With SCAN, we obtain for CdMg5S4Te2 (#156) an electron effective mass of 0.26 m₀.
Calculations on TiOsGa2 (#216) with LAK yield an average volume per atom of 14.9 Å³ per atom.
Calculations on CaMn2Bi2 (#164) with r2SCAN+SOC (remark: not the ground state) yield a net magnetization of 1.96 μ_B/atom.
With HSE06 hybrid DFT, we obtain for Cs2SnH6 (P-3m1) an electron effective mass of 0.39 m₀.
Calculations on Ga2Al2BP5 (R3m) with DD-RSH-CAM+SOC yield a calculated direct band gap of 1.665 eV.
Calculations on CdZn4S3Te2 (R3m) (at 2 GPa) with MACE-MPA-0 (machine-learned potential) yield an average volume per atom of 24.2 Å³ per atom.
Calculations on Pt2CuZn (#25) with SevenNet-0 (machine-learned potential) yield a heat of formation of -0.25 eV atom⁻¹.
With r2SCAN meta-GGA, we obtain for Rb2ScInBr6 (#148) (remark: doubtful) an electron effective mass of 1.19 m₀.